Relaxed structures from a DFT study of one He atom in amorphous LaAlO3

They can include metastable forms, forms that only their symmetry keeps from distorting, and reference structures, such as a clean host or a free molecule. Many lattices were held, and may come from another functional. Learned potentials proposed many of the starting structures, and made any amorphous part.

A cell of the film with one added He (21 Al, 1 He, 21 La and 63 O atoms), relaxed in r2SCAN+rVV10:
106
Lattice="12.098 -0.072 0.1081 -0.0784 11.0213 -0.0475 0.1038 -0.0461 11.2442" pbc="T T T"
O 2.641 10.621 0.06
O 8.647 4.78 0.23
La 1.321 6.087 0.179
La 2.727 2.003 0.454
O 3.38 4.545 0.51
O 6.427 8.995 0.476
La 9.487 7.282 0.853
Al 4.603 5.724 1.089
O 8.618 0.014 1.18
O 6.437 2.147 1.203
La 0.313 10.058 1.32
La 4.194 9.482 1.493
Al 7.372 9.766 1.696
O 3.559 6.919 1.856
La 11.569 3.115 1.968
O 1.099 1.647 2.162
La 7.636 3.835 2.197
O 5.738 5.232 2.331
O 3.999 1.17 2.372
O 11.362 7.99 2.473
O 6.12 10.655 2.535
Al 5.717 1.337 2.56
O 0.605 5.356 2.55
O 8.109 8.485 2.64
Al 9.335 0.59 2.752
O 10.757 10.767 2.85
O 9.443 2.33 2.914
O 2.185 9.77 2.869
O 9.992 5.637 3.017
Al 11.581 6.472 3.306
La 2.733 5.347 3.687
La 6.452 6.93 3.903
O 4.631 8.748 3.898
O 6.443 2.05 4.003
Al 2.896 8.736 4.094
O 8.481 0.04 4.207
La 2.316 0.98 4.192
O 7.74 4.58 4.438
O 1.837 7.379 4.364
La 9.861 9.096 4.396
He 11.789 2.747 4.585
Al 9.228 5.474 4.619
O 2.753 3.262 4.68
O 4.636 5.661 5.076
O 11.53 6.974 5.062
La 5.899 10.477 5.091
O 8.738 7.068 5.165
La 8.722 2.214 5.389
Al 0.767 8.306 5.536
O 4.322 0.962 5.645
La 5.02 3.241 5.57
O 2.332 9.46 5.614
O 10.285 4.534 5.678
O 11.716 9.566 5.801
O 0.799 1.192 6.096
O 6.27 7.614 6.064
O 1.014 5.289 6.373
Al 11.398 5.73 6.354
Al 5.067 6.479 6.587
O 9.937 0.521 6.692
Al 11.67 0.031 6.825
O 7.153 2.689 7.015
O 4.597 9.656 7
Al 3.022 8.821 7.141
La 1.34 3.111 7.191
O 1.17 7.839 7.216
O 7.309 10.309 7.164
O 3.536 7.043 7.252
O 3.638 3.135 7.53
O 5.802 5.162 7.511
Al 1.925 6.291 7.532
La 8.226 7.263 7.603
O 10.862 6.304 7.899
O 9.614 9.007 7.948
Al 8.928 10.617 7.87
Al 7.097 4.08 8.025
Al 5.944 9.647 8.108
La 3.651 0.781 8.256
O 11.753 10.837 8.533
O 11.488 2.685 8.619
O 8.403 5.076 8.604
O 2.505 9.643 8.593
O 6.259 8.088 8.739
O 1.988 5.429 9.031
La 11.624 8.391 9.105
O 5.477 10.856 9.257
O 1.716 1.71 9.45
La 4.226 4.386 9.409
O 8.85 0.262 9.568
Al 12.074 1.292 9.562
La 10.637 4.584 9.628
O 6.651 3.785 9.722
O 4.474 2.165 10.041
Al 2.768 9.154 10.224
La 6.749 1.455 10.267
Al 7.512 5.327 10.332
O 7.944 7.063 10.349
Al 6.085 7.782 10.458
O 4.239 8.262 10.597
O 11.286 6.517 10.729
O 1.312 8.348 10.799
O 5.761 5.997 10.899
Al 9.775 10.878 10.921
O 11.235 0.975 11.127
O 10.473 9.286 11.106
O 0.219 4 11.22

A cell of the film with one added He (21 Al, 1 He, 21 La and 63 O atoms), relaxed in r2SCAN+rVV10:
106
Lattice="12.098 -0.072 0.1081 -0.0784 11.0213 -0.0475 0.1038 -0.0461 11.2442" pbc="T T T"
O 0.108 4.05 0.058
O 2.647 10.628 0.063
O 8.65 4.801 0.241
La 1.339 6.1 0.198
La 2.707 2.012 0.45
O 3.385 4.543 0.505
O 6.426 8.999 0.478
La 9.491 7.279 0.856
Al 4.607 5.719 1.093
O 8.62 0.007 1.18
O 6.447 2.138 1.207
La 0.308 10.071 1.317
La 4.191 9.479 1.497
Al 7.369 9.766 1.701
O 3.552 6.914 1.846
La 11.602 3.181 2.098
O 1.097 1.652 2.171
La 7.637 3.833 2.188
O 5.73 5.228 2.347
O 3.996 1.181 2.366
O 11.362 8.008 2.481
O 6.114 10.654 2.539
Al 5.714 1.338 2.563
O 0.64 5.394 2.58
O 8.104 8.479 2.644
Al 9.342 0.597 2.744
O 10.756 10.765 2.847
O 9.45 2.337 2.911
O 2.186 9.786 2.87
O 10.03 5.636 3.013
Al 11.602 6.501 3.32
La 2.76 5.379 3.712
La 6.47 6.922 3.915
O 4.625 8.747 3.906
O 6.438 2.049 4.008
Al 2.892 8.765 4.106
O 8.482 0.045 4.196
La 2.305 0.993 4.177
O 7.771 4.567 4.43
O 1.838 7.406 4.372
La 9.854 9.098 4.391
Al 9.258 5.46 4.609
O 2.751 3.279 4.682
O 4.658 5.666 5.094
O 11.535 6.988 5.074
La 5.891 10.479 5.093
O 8.751 7.045 5.167
La 8.725 2.213 5.383
Al 0.761 8.327 5.54
La 5.022 3.24 5.578
O 10.343 4.511 5.64
O 2.321 9.491 5.623
O 4.313 0.967 5.654
O 11.711 9.588 5.776
O 0.665 1.281 5.961
O 6.283 7.621 6.067
Al 11.42 5.725 6.35
O 1.04 5.302 6.37
Al 5.077 6.493 6.604
O 9.896 0.521 6.702
Al 11.636 0.062 6.777
O 7.156 2.698 7.018
O 4.591 9.652 6.995
La 1.336 3.111 7.142
Al 3.012 8.828 7.143
O 1.176 7.853 7.216
O 7.3 10.276 7.154
O 3.538 7.051 7.256
O 3.635 3.14 7.531
O 5.81 5.173 7.524
Al 1.929 6.302 7.545
La 8.231 7.254 7.605
O 10.885 6.289 7.899
O 9.634 8.989 7.919
Al 8.911 10.583 7.865
Al 7.1 4.086 8.035
Al 5.936 9.628 8.104
La 3.659 0.785 8.265
O 11.785 10.855 8.472
O 11.53 2.706 8.62
O 8.415 5.075 8.611
O 2.506 9.65 8.599
O 6.245 8.068 8.735
O 1.983 5.448 9.049
La 11.634 8.4 9.103
O 5.479 10.846 9.249
O 1.731 1.703 9.446
He 9.052 2.59 9.374
La 4.226 4.386 9.41
Al 12.089 1.284 9.54
O 8.817 0.175 9.573
O 6.651 3.788 9.731
La 10.679 4.596 9.653
O 4.478 2.161 10.047
Al 2.772 9.162 10.229
La 6.738 1.441 10.275
Al 7.52 5.333 10.332
O 7.947 7.072 10.344
Al 6.087 7.782 10.461
O 4.24 8.265 10.6
O 11.305 6.529 10.736
O 1.317 8.358 10.806
O 5.769 6 10.91
Al 9.767 10.849 10.915
O 11.235 0.932 11.083
O 10.476 9.264 11.104

A cell of the film with one added He (21 Al, 1 He, 21 La and 63 O atoms), relaxed in r2SCAN+rVV10:
106
Lattice="12.098 -0.072 0.1081 -0.0784 11.0213 -0.0475 0.1038 -0.0461 11.2442" pbc="T T T"
O 0.113 4.037 0.045
O 2.631 10.623 0.061
O 8.655 4.772 0.202
La 1.325 6.082 0.19
La 2.71 1.997 0.449
O 3.417 4.565 0.526
O 6.435 8.999 0.47
La 9.475 7.269 0.845
Al 4.639 5.771 1.074
O 8.627 0.028 1.173
O 6.421 2.168 1.221
La 0.304 10.055 1.31
La 4.196 9.505 1.508
Al 7.388 9.769 1.682
O 3.589 6.905 1.917
La 11.605 3.16 2.083
O 1.117 1.666 2.183
La 7.681 3.839 2.182
O 5.944 5.4 2.195
O 4.005 1.111 2.367
O 11.344 8.002 2.471
O 6.143 10.647 2.533
Al 5.723 1.319 2.563
O 0.611 5.393 2.572
O 8.133 8.497 2.631
Al 9.35 0.595 2.747
He 4.42 3.573 2.822
O 10.766 10.765 2.847
O 9.468 2.331 2.919
O 2.172 9.768 2.867
O 9.996 5.629 3.006
Al 11.565 6.494 3.31
La 2.687 5.373 3.76
La 6.471 6.968 3.884
O 4.627 8.784 3.917
O 6.414 2.024 4.025
Al 2.894 8.762 4.106
O 8.49 0.049 4.2
La 2.295 0.973 4.194
O 7.767 4.54 4.44
O 1.837 7.409 4.389
La 9.857 9.101 4.388
Al 9.24 5.456 4.614
O 2.69 3.267 4.743
O 4.667 5.641 5.04
O 11.531 6.986 5.064
La 5.894 10.507 5.096
O 8.748 7.049 5.159
La 8.727 2.213 5.388
Al 0.759 8.327 5.548
La 5.008 3.224 5.602
O 10.34 4.512 5.634
O 2.32 9.492 5.625
O 4.292 0.968 5.669
O 11.703 9.579 5.794
O 0.672 1.263 5.979
O 6.278 7.603 6.07
Al 11.412 5.727 6.345
O 1.036 5.307 6.363
Al 5.072 6.462 6.563
O 9.904 0.52 6.699
Al 11.636 0.054 6.793
O 7.143 2.677 7.015
O 4.597 9.66 6.995
La 1.333 3.108 7.135
Al 3.025 8.825 7.138
O 3.538 7.039 7.218
O 1.172 7.851 7.222
O 7.303 10.303 7.157
O 3.627 3.13 7.543
O 5.789 5.143 7.499
Al 1.928 6.302 7.54
La 8.221 7.26 7.601
O 10.869 6.287 7.894
Al 8.912 10.611 7.874
Al 7.092 4.072 8.021
O 9.611 9.006 7.957
Al 5.941 9.649 8.104
La 3.655 0.78 8.277
O 11.785 10.846 8.488
O 11.504 2.689 8.623
O 8.399 5.071 8.591
O 2.521 9.632 8.603
O 6.258 8.095 8.737
O 1.99 5.45 9.044
La 11.618 8.387 9.104
O 5.487 10.858 9.258
La 4.221 4.385 9.419
Al 12.089 1.283 9.548
O 1.728 1.708 9.451
O 8.847 0.263 9.568
La 10.642 4.569 9.645
O 6.651 3.777 9.719
O 4.475 2.159 10.06
Al 2.766 9.149 10.236
La 6.748 1.456 10.285
Al 7.504 5.327 10.32
O 7.946 7.061 10.343
Al 6.084 7.79 10.451
O 4.236 8.264 10.623
O 11.293 6.508 10.729
O 5.739 6.007 10.826
O 1.309 8.343 10.806
Al 9.779 10.871 10.913
O 11.264 0.929 11.107
O 10.457 9.269 11.097

A cell of the film with one added He (21 Al, 1 He, 21 La and 63 O atoms), relaxed in r2SCAN+rVV10:
106
Lattice="12.098 -0.072 0.1081 -0.0784 11.0213 -0.0475 0.1038 -0.0461 11.2442" pbc="T T T"
O 2.678 10.631 0.068
O 12.055 4.068 0.198
O 8.624 4.821 0.217
La 1.271 6.157 0.189
La 2.758 1.971 0.474
O 3.366 4.618 0.547
O 6.432 9.015 0.453
La 9.469 7.301 0.825
Al 4.615 5.766 1.101
O 8.607 0.042 1.158
O 6.422 2.166 1.198
La 0.295 10.098 1.292
La 4.198 9.47 1.495
Al 7.366 9.791 1.678
O 3.637 6.989 1.91
O 1.103 1.659 2.147
La 11.598 3.202 2.123
La 7.64 3.855 2.172
O 5.758 5.25 2.328
O 3.995 1.201 2.388
O 11.355 8.005 2.436
O 6.111 10.672 2.519
Al 5.715 1.355 2.56
O 0.634 5.413 2.585
O 8.097 8.499 2.618
Al 9.333 0.614 2.728
O 10.742 10.774 2.827
O 9.443 2.352 2.903
O 2.176 9.793 2.853
O 10.012 5.64 2.998
Al 11.578 6.511 3.302
La 2.754 5.393 3.683
La 6.449 6.955 3.892
O 4.626 8.798 3.924
O 6.42 2.054 4.017
Al 2.89 8.78 4.093
O 8.464 0.057 4.171
La 2.287 0.988 4.169
O 7.766 4.563 4.425
O 1.845 7.416 4.37
La 9.829 9.109 4.365
Al 9.245 5.47 4.598
O 2.702 3.299 4.686
O 4.653 5.681 5.07
O 11.527 7.006 5.051
O 8.737 7.057 5.144
La 5.876 10.521 5.091
La 8.686 2.232 5.364
Al 0.749 8.349 5.51
La 4.985 3.26 5.58
O 10.341 4.529 5.626
O 2.306 9.525 5.598
O 4.271 1.007 5.657
O 11.688 9.602 5.733
O 0.625 1.29 5.923
O 6.275 7.643 6.05
Al 11.398 5.757 6.341
O 1.012 5.328 6.4
Al 5.064 6.518 6.578
Al 11.598 0.07 6.735
O 9.868 0.544 6.661
O 7.108 2.708 7.007
O 4.58 9.695 6.985
La 1.309 3.115 7.08
Al 3.003 8.866 7.119
O 3.524 7.092 7.205
O 1.15 7.894 7.188
O 7.273 10.342 7.158
O 3.581 3.21 7.542
O 5.788 5.202 7.516
Al 1.917 6.358 7.531
La 8.215 7.271 7.593
O 10.829 6.329 7.874
O 9.585 9.027 7.919
Al 8.894 10.636 7.854
Al 7.073 4.1 8.015
Al 5.918 9.672 8.104
La 3.639 0.815 8.261
O 11.715 10.846 8.426
O 11.554 2.716 8.643
O 8.397 5.073 8.586
O 2.506 9.656 8.591
O 6.224 8.104 8.716
O 1.991 5.622 9.084
La 11.602 8.415 9.074
O 5.46 10.873 9.27
O 1.719 1.538 9.412
La 4.217 4.46 9.42
O 8.828 0.288 9.549
Al 12.075 1.245 9.512
La 10.623 4.594 9.637
O 6.628 3.815 9.715
O 4.452 2.222 10.038
He 1.958 3.63 10.094
Al 2.767 9.173 10.22
La 6.732 1.481 10.256
Al 7.499 5.353 10.312
O 7.934 7.086 10.298
Al 6.077 7.805 10.438
O 4.226 8.259 10.598
O 11.269 6.562 10.685
O 1.292 8.405 10.809
O 5.765 6.025 10.901
Al 9.754 10.882 10.896
O 11.255 0.913 11.075
O 10.425 9.28 11.073

A cell of the film with one added He (21 Al, 1 He, 21 La and 63 O atoms), relaxed in r2SCAN+rVV10:
106
Lattice="12.098 -0.072 0.1081 -0.0784 11.0213 -0.0475 0.1038 -0.0461 11.2442" pbc="T T T"
O 0.055 4.012 0.06
O 2.515 10.649 0.082
O 8.584 4.8 0.232
La 1.284 6.05 0.176
La 2.642 2.01 0.431
O 3.356 4.522 0.452
O 6.467 9.015 0.498
La 9.442 7.285 0.854
Al 4.562 5.715 1.052
O 8.621 0.016 1.193
O 6.421 2.137 1.185
La 0.272 10.065 1.321
La 4.172 9.551 1.507
Al 7.372 9.784 1.736
O 3.465 6.892 1.763
La 11.569 3.19 2.127
O 1.071 1.673 2.186
La 7.592 3.833 2.187
O 3.976 1.143 2.318
O 5.683 5.248 2.318
Al 5.686 1.348 2.545
O 11.314 8.021 2.477
O 0.598 5.408 2.552
O 6.106 10.67 2.557
O 8.088 8.493 2.684
Al 9.335 0.614 2.753
O 9.422 2.354 2.92
O 2.16 9.805 2.877
O 10.751 10.789 2.877
O 9.991 5.642 3.004
Al 11.563 6.512 3.307
La 2.737 5.392 3.671
La 6.442 6.921 3.913
O 4.595 8.731 3.885
O 6.408 2.08 3.975
Al 2.862 8.771 4.102
O 8.456 0.064 4.195
La 2.279 1.01 4.173
O 1.799 7.412 4.345
O 7.719 4.591 4.424
La 9.827 9.112 4.41
O 2.799 3.275 4.573
Al 9.217 5.466 4.598
O 4.617 5.67 5.076
O 11.495 6.987 5.062
La 5.876 10.471 5.081
O 8.727 7.048 5.175
La 8.716 2.216 5.393
La 4.995 3.244 5.546
Al 0.734 8.312 5.533
O 4.31 0.948 5.63
O 10.297 4.494 5.615
O 2.297 9.469 5.632
O 11.695 9.577 5.786
O 0.678 1.272 6.005
O 6.248 7.596 6.074
O 1.006 5.277 6.273
Al 11.384 5.706 6.319
Al 5.036 6.469 6.597
O 9.89 0.499 6.685
Al 11.632 0.048 6.788
O 7.14 2.678 7.018
O 4.564 9.617 6.98
Al 2.982 8.793 7.147
O 7.3 10.244 7.138
La 1.254 3.126 7.226
O 1.145 7.818 7.207
O 3.494 7.007 7.269
O 3.579 3.092 7.487
O 5.76 5.132 7.501
Al 1.87 6.245 7.489
La 8.201 7.256 7.602
O 10.863 6.244 7.885
O 9.609 8.984 7.946
Al 8.903 10.586 7.866
Al 7.068 4.072 8.025
Al 5.916 9.616 8.079
La 3.631 0.76 8.207
O 11.758 10.823 8.484
O 11.419 2.654 8.649
O 8.367 5.072 8.606
O 2.483 9.636 8.594
O 6.216 8.067 8.738
O 1.838 5.276 8.929
La 11.608 8.364 9.101
O 5.48 10.877 9.18
O 1.682 1.718 9.413
La 4.182 4.301 9.367
O 8.827 0.234 9.563
Al 12.047 1.251 9.553
O 6.605 3.787 9.722
La 10.602 4.562 9.662
He 3.547 6.639 9.784
O 4.436 2.12 10.026
La 6.725 1.445 10.249
Al 2.739 9.204 10.241
Al 7.459 5.346 10.324
O 7.923 7.076 10.335
Al 6.088 7.833 10.475
O 4.296 8.487 10.635
O 11.255 6.502 10.737
O 1.327 8.295 10.766
O 5.718 6.039 10.877
Al 9.75 10.846 10.918
O 11.247 0.885 11.114
O 10.437 9.249 11.095
